Computed values

| formula | symmetry | case | method | remark | result |
|---|---|---|---|---|---|
| Co1 Cr6 Nb2 Ni1 Ti2 | P2/m, monoclinic | - | r2SCAN | - | theoretical density 7.480 g/cm3; average distance from each atom to its closest neighbor 2.499 angstrom; lattice parameter a 4.928 angstrom; lattice constant b 4.706 angstrom; c-axis lattice parameter 6.817 angstrom; β angle of the conventional unit cell 93.21 deg |
| Au3 Sn1 | Pmmn, orthorhombic | - | r2SCAN | - | computed band gap 0.00 eV |
| As1 Sc2 Te1 | R-3m, rhombohedral | under uniaxial strain of +1% in the [11-20] direction | CHGNet 0.3.0 (machine-learned potential) | - | average volume per atom 23.3 Å³ per atom |
| cinnabar-type HgO | - | under uniaxial strain of -1% in the [11-20] direction | rev-vdW-DF2 | doubtful: the k-points may have missed a band edge, or a crossing of bands | effective mass of electrons 1.77 m0 |
| Ag2 Pt4 S3 Se3 | P3m1, trigonal | - | LDA | - | computed band gap 0.00 eV |
| dolomite (CaMgC2O6) | - | under uniaxial strain of +1.6% in the [11-20] direction, other dimensions fixed | PBEsol | doubtful: two programs disagree under PBEsol | effective mass of electrons 1.85 m0 |
| S2 Se1 Te3 Zn6 | P1, triclinic | at a pressure of 4 GPa | PBEsol | - | hole conductivity effective mass (directional harmonic mean) 0.277 m0 |
| B1 Se1 | P63/mmc, hexagonal | - | RPA@r2SCAN | - | ΔE relative to R-3m 1282 meV per atom |
| Ba1 Nb4 O6 | P4/mmm, tetragonal | - | vdW-DF3-opt2 | - | average volume per atom 13.1 Å³ per atom |
| Co2 Fe1 Ni1 | P2/m, monoclinic | - | SCAN+rVV10 | - | total magnetic moment per atom 1.76 μB per atom |
| Ca2 Gd1 Ir1 | Cmcm, orthorhombic | - | PBEsol | - | density of states within about 0.2 eV of the Fermi energy 0.611 states/eV per atom; spin polarisation near the Fermi level 3.62 %; maximum local spin moment 6.925 Bohr magnetons |
| MnFe2Si3 | Cmmm | - | PET-OMat-S (machine-learned potential) | without LO-TO splitting | highest-frequency Γ mode without LO–TO splitting 444 cm⁻¹ |
| As2 B5 N3 | Cm, monoclinic | +2% (001) biaxial strain | r2SCAN | - | average volume per atom 9.0 Å³ per atom |
| HfPdCu | I4mm | - | HSE06 | - | ΔEf -0.62 eV atom⁻¹ |
| Au4 Ta7 V1 | I4mm, tetragonal | - | PET-OMat-S (machine-learned potential) | - | C44 60.38 GPa; VRH Poisson's ratio 0.365; longitudinal sound speed in the polycrystalline material 3.957 km s⁻¹; S-wave velocity of the polycrystalline material 1.825 km s⁻¹; Debye temperature (elastic) 235.4 K |
| Cu3 Nb2 Ru1 | P63/mmc, hexagonal | lattice fixed to that of Nb2RuAl3 | PBEsol | - | bulk modulus B0 117 GPa |
| Ag1 F3 Na1 | Pm-3m, cubic | - | LDA | - | density of states within about 0.4 eV of the Fermi energy 0.257 states/eV per atom |
| Ba1 O3 P1 | Fm-3m, cubic | - | r2SCAN | - | ΔEf -2.10 eV atom⁻¹ |
| Ag2NiAu | P4/mmm | at 3 GPa | TPSS | - | mean magnitude of the group velocity on the Fermi surface 4.691 10⁵ m/s |
| Ge3 Pd1 Pt5 | Amm2, orthorhombic | - | PET-OMat-S (machine-learned potential) | - | bulk modulus B0 172 GPa |
| As2 Bi3 Ga3 In2 | Imm2, orthorhombic | - | LDA | - | density of states within about 0.2 eV of the Fermi energy 0.104 states/eV per atom |
| C1 O14 | R-3m, rhombohedral | - | LDA | - | effective mass of electrons 1.99 m0 |
| C4H6N2Te2Ge | Pmmn, orthorhombic | at a pressure of 3 GPa | HSE06+D3(BJ) | - | computed minimum direct band gap 2.862 eV |
| S7 Se3 Sn4 Zr1 | P3m1, trigonal | - | HSE06 | - | computed band gap 1.29 eV |